Relaxed structures from a DFT study of the aqueous equilibrium [Sc(SO4)(H2O)5]⁺ + SO4²⁻ ⇌ [Sc(SO4)2(H2O)4]⁻ + H2O; ligand, in any protonation state: sulfate

They can include metastable forms and fragments. Learned potentials proposed many of the starting structures.

A dissolved species (8 H, 12 O, 2 S and 1 Sc atoms, charge -1, singlet), relaxed in B3LYP-D4 in a continuum of water:
23
pbc="F F F"
Sc 0.155 0.214 -0.305
O 0.629 -1.168 1.131
S -0.196 -2.106 2.022
O -1.131 -1.248 2.789
O -0.947 -3.002 1.111
O 0.718 -2.84 2.889
O 0.854 2.053 0.607
S 2.296 1.996 0.119
O 2.237 0.693 -0.668
O 2.593 3.12 -0.759
O 3.218 1.884 1.242
O 0.801 -1.046 -2.005
O -1.542 -1.192 -0.79
O -0.746 1.523 -1.817
O -1.478 0.82 1.108
H -1.147 2.368 -1.552
H -1.476 -1.988 -0.196
H 1.544 -0.763 -2.56
H -1.501 0.146 1.84
H -1.28 1.668 1.537
H -2.428 -0.826 -0.644
H -1.316 1.153 -2.511
H 0.145 -1.459 -2.588

A dissolved species (6 H, 11 O, 2 S and 1 Sc atoms, charge -1, singlet), relaxed in B3LYP-D4 in a continuum of water:
20
pbc="F F F"
Sc 0.022 -0.048 0.022
O -1.907 0.889 0.234
S -2.532 0.391 -1.065
O -1.37 -0.435 -1.602
O -2.836 1.504 -1.955
O -3.684 -0.458 -0.789
O 1.855 -0.482 1.094
S 1.7 0.569 2.187
O 0.364 1.172 1.768
O 1.596 -0.058 3.498
O 2.765 1.56 2.105
O -0.761 -1.764 1.133
O 0.871 1.636 -1.088
O 1.156 -1.317 -1.369
H -1.626 -2.174 0.968
H -0.158 -2.485 1.377
H 0.852 1.636 -2.059
H 0.674 2.545 -0.809
H 2.126 -1.314 -1.348
H 0.893 -1.369 -2.302

A dissolved species (12 H, 14 O, 2 S and 1 Sc atoms, charge -1, singlet), relaxed in B3LYP-D4 in a continuum of water:
29
pbc="F F F"
Sc 0.477 0.144 0.081
O -0.63 0.385 1.949
S -2.026 0.017 2.419
O -2.99 0.715 1.528
O -2.181 0.435 3.813
O -2.17 -1.456 2.273
O 0.316 -0.47 -2.01
S -0.828 -0.868 -2.923
O -0.29 -1.171 -4.25
O -1.778 0.275 -2.969
O -1.485 -2.055 -2.315
O 1.526 1.739 1.295
O -0.564 -1.776 0.164
O 1.254 1.901 -1.279
O 1.599 -1.055 1.775
O -1.344 1.209 -0.503
O 2.528 -0.529 -0.584
H 0.986 -1.038 2.529
H 1.553 1.586 2.253
H 3.286 -0.331 -0.011
H 0.815 2.752 -1.119
H -1.659 0.989 -1.418
H -1.024 -2.017 -0.681
H 2.422 2.006 1.035
H 2.789 -0.272 -1.482
H -1.214 -1.847 0.911
H -2.099 1.085 0.13
H 1.73 -1.995 1.571
H 1 1.642 -2.18

A dissolved species (8 H, 12 O, 2 S and 1 Sc atoms, charge -1, singlet), relaxed in B3LYP-D4 in a continuum of water:
23
pbc="F F F"
Sc -0.026 0.015 0.005
O -0.929 0.698 1.698
S -0.406 1.01 3.113
O 0.207 -0.241 3.616
O -1.53 1.443 3.932
O 0.617 2.069 2.953
O -0.892 0.958 -1.579
S -1.237 0.508 -3.011
O -1.843 1.632 -3.711
O 0.039 0.08 -3.631
O -2.165 -0.639 -2.874
O 1.402 -0.702 -1.471
O 1.405 1.576 0.456
O 0.908 -1.434 1.333
O -1.484 -1.522 -0.451
H 1.745 -1.61 -1.454
H 1.066 -0.522 -2.392
H 1.309 1.906 1.391
H 2.351 1.478 0.266
H 0.778 -1.155 2.281
H 1.84 -1.684 1.226
H -1.289 -2.464 -0.332
H -1.865 -1.4 -1.364

A dissolved species with 12 outer waters (30 H, 23 O, 2 S and 1 Sc atoms, charge -1, singlet), relaxed in B3LYP-D4 in a continuum of water:
56
pbc="F F F"
Sc 0.107 0.766 0.995
O -1.749 1.812 1.579
S -2.639 1.317 0.468
O -1.641 0.466 -0.305
O -3.146 2.407 -0.357
O -3.724 0.476 0.984
O 2.229 0.616 1.588
S 2.157 1.493 2.829
O 0.721 1.956 2.733
O 2.391 0.689 4.025
O 3.079 2.623 2.723
O -0.362 -0.855 2.261
O 0.766 2.276 -0.44
O 0.842 -0.785 -0.406
H -1.253 -1.322 2.304
H 0.349 -1.42 2.675
H 1.19 1.85 -1.231
H 1.384 3.001 -0.129
H 1.555 -1.375 -0.04
H 1.196 -0.376 -1.239
O -2.773 -1.873 2.274
H -2.825 -2.517 1.522
H -3.221 -1.074 1.925
O 4.551 -0.357 0.507
H 4.674 -0.024 -0.395
H 3.779 0.141 0.862
O -2.991 -3.472 0.062
H -2.166 -3.316 -0.449
H -3.644 -2.863 -0.356
O 2.379 4.15 0.52
H 3.146 4.319 -0.048
H 2.741 3.7 1.317
O -4.617 -1.467 -1.047
H -4.443 -0.805 -0.35
H -3.953 -1.257 -1.739
O -0.715 1.135 -3.91
H -0.986 1.922 -3.378
H -1.296 0.409 -3.588
O -1.249 3.303 -2.234
H -0.498 3.12 -1.635
H -2.022 3.061 -1.683
O -0.753 -2.826 -1.473
H -0.185 -2.134 -1.063
H -0.143 -3.491 -1.826
O -2.314 -0.807 -2.633
H -1.803 -1.632 -2.491
H -2.095 -0.294 -1.821
O 1.533 0.73 -2.509
H 2.339 0.737 -3.045
H 0.759 0.842 -3.131
O 1.771 -2.079 3.286
H 2.217 -2.24 2.424
H 2.146 -1.239 3.616
O 2.736 -2.377 0.673
H 2.933 -3.229 0.254
H 3.537 -1.81 0.544

A dissolved species with 12 outer waters (32 H, 24 O, 2 S and 1 Sc atoms, charge -1, singlet), relaxed in B3LYP-D4 in a continuum of water:
59
pbc="F F F"
Sc 0.523 -0.294 -0.062
O 0.911 -1.39 1.63
S 0.099 -2.139 2.671
O -0.968 -1.229 3.148
O -0.486 -3.316 1.977
O 1.005 -2.53 3.748
O 1.27 1.502 1.051
S 2.708 1.412 0.593
O 2.632 0.201 -0.311
O 3.065 2.605 -0.185
O 3.613 1.185 1.713
O 1.326 -1.654 -1.65
O -1.012 -1.892 -0.442
O -0.171 0.917 -1.719
O -1.248 0.504 0.922
H -1.155 1.024 -1.855
H -0.988 -2.584 0.25
H 1.632 -1.109 -2.421
H -1.334 0.202 1.845
H -1.418 1.483 0.876
H -1.958 -1.589 -0.486
H 0.28 0.708 -2.575
H 0.585 -2.183 -1.987
O 0.536 3.617 -1.237
H 0.295 2.7 -1.493
H 1.382 3.493 -0.764
O 0.403 1.328 3.758
H 0.733 1.415 2.841
H -0.096 0.491 3.744
O 1.68 4.437 -3.623
H 1.063 4.274 -4.352
H 1.167 4.232 -2.804
O -1.846 3.042 0.316
H -2.307 2.634 -0.447
H -1.022 3.402 -0.072
O -3.067 -4.313 2.214
H -3.248 -4.786 1.387
H -2.127 -4.035 2.145
O 3.317 2.256 -3.009
H 3.289 2.335 -2.032
H 2.804 3.037 -3.322
O 1.479 -4.285 0.077
H 1.647 -3.466 -0.415
H 0.807 -4.029 0.74
O -3.57 -1.038 -0.422
H -4.22 -1.612 -0.854
H -3.685 -1.183 0.559
O -2.799 1.278 -1.702
H -3.171 0.482 -1.249
H -3.332 1.409 -2.5
O 3.46 -0.934 3.672
H 3.394 -0.258 2.97
H 2.619 -1.427 3.641
O -3.674 -1.6 2.226
H -3.645 -2.585 2.203
H -2.787 -1.374 2.573
O 1.66 0.213 -3.567
H 2.319 0.947 -3.408
H 1.631 0.068 -4.523

A dissolved species with 12 outer waters (34 H, 25 O, 2 S and 1 Sc atoms, charge -1, singlet), relaxed in B3LYP-D4 in a continuum of water:
62
pbc="F F F"
Sc -0.277 0.009 0.036
O 0.244 -0.889 1.783
S -0.401 -1.399 3.057
O -1.175 -0.284 3.64
O -1.306 -2.511 2.659
O 0.669 -1.86 3.941
O 0.464 1.977 0.773
S 1.94 1.755 0.562
O 1.891 0.478 -0.254
O 2.555 2.845 -0.186
O 2.613 1.522 1.844
O 0.525 -1.494 -1.352
O -1.845 -1.593 0.034
O -1.413 0.858 -1.609
O -1.995 0.921 1.234
H -2.368 0.63 -1.536
H -1.884 -2.073 0.887
H 0.555 -1.133 -2.28
H -1.885 0.698 2.184
H -1.999 1.91 1.168
H -2.743 -1.243 -0.152
H -1.381 1.856 -1.745
H 0.071 -2.379 -1.419
O 0.133 -0.309 -3.734
H -0.531 0.193 -3.221
H 0.835 0.349 -3.947
O 3.161 -1.168 2.647
H 2.997 -0.242 2.373
H 2.366 -1.407 3.165
O -3.884 0.064 -0.663
H -3.709 0.553 0.163
H -4.841 0.093 -0.811
O 3.686 0.095 -2.298
H 3.691 -0.847 -2.525
H 3.07 0.168 -1.533
O 0.372 -4.33 1.11
H 1.171 -3.769 0.953
H -0.222 -3.782 1.659
O -1.727 3.633 0.854
H -0.795 3.429 1.059
H -1.713 3.682 -0.127
O 2.182 1.499 -4.067
H 2.824 1.004 -3.492
H 2.631 1.639 -4.914
O 2.533 -2.729 0.401
H 2.775 -2.141 1.155
H 2.026 -2.164 -0.211
O -0.458 -4.002 -1.47
H -1.426 -4.015 -1.512
H -0.241 -4.211 -0.524
O -4.079 -2.079 2.933
H -4.169 -1.141 3.158
H -3.111 -2.221 2.877
O -1.269 3.459 -1.922
H -0.313 3.585 -2.194
H -1.806 3.828 -2.639
O 1.318 3.658 -2.544
H 1.601 2.935 -3.151
H 1.769 3.442 -1.699
O 0.803 1.807 4.108
H 1.398 1.695 3.343
H 0.097 1.146 3.972
